Formula & Case & Method & Remark & Result \\
\hline
InGaZnO$_{4}$ (amorphous, low density, 5.53 g/cm³) & Zn atom (neighbours O at 1.99, 1.99 and 2.03 Å; H at 1.76 Å; nearest metal Ga at 2.89 Å; 1.76 Å from the defect) at an O vacancy holding one H (charge +1; as H on metal; the missing O was bonded to 3 In and 1 Zn; nearest metals In at 1.8 Å, In at 2.5 Å, In at 2.8 Å, In at 2.9 Å and Zn at 3.0 Å) & DFT (r2SCAN) & not checked against measurements; a learned potential made the glass; without the cell's charged background, about 0.2 eV higher per unit of positive charge; with the core hole its sign may differ & ΔE$_{B}$(Zn 1s, initial state) with respect to the pristine-film Zn average 0.78 eV; Zn 1s binding energy shift without final-state effects, relative to the same atom in the absence of the defect 0.24 eV \\
bare W(110) slab & surface W atom (bonded to 10 W, and to Si of the adsorbate; level with the adsorbate-free surface's top heavy atom) beside intact adsorbed SiF4, coverage = 0.88/nm2 & r2SCAN+rVV10 & partly dissociated, with a bond stretched by over 18%; at best metastable, as a reacted form is lower & smallest bonded W–W distance 2.70 Å; longest W-W bond distance 3.26 Å; tungsten–silicon bond distance to the adsorbate 2.55 Å \\
reaction of adsorbed Ta(CH$_{3}$CH(CH$_{2}$)CH$_{3}$)Br$_{4}$ with adsorbed H to give adsorbed TaBr$_{4}$ and CH$_{3}$CH(CH$_{3}$)CH$_{3}$ on Al-terminated Al$_{3}$Ta(110) & - & r2SCAN+rVV10//rev-vdW-DF2 & this method puts whole depositions too far uphill & energy change of the surface reaction, each species adsorbed on its own -1.60 eV \\
w-Ga$_{0.75}$Sc$_{0.25}$N:Y with Y at 4.17% of cation sites & zero external stress, single Ga$_{34}$Sc$_{12}$Y$_{2}$N$_{48}$ SQS cell, concerted ferroelectric switching via layered hexagonal geometry & DFT (r2SCAN) & not checked against measurements & energy barrier for polarization reversal 254.0 meV per formula unit; E$_{reversed}$ − E$_{initial}$ (dopants fixed in place) 3.9 meV per formula unit \\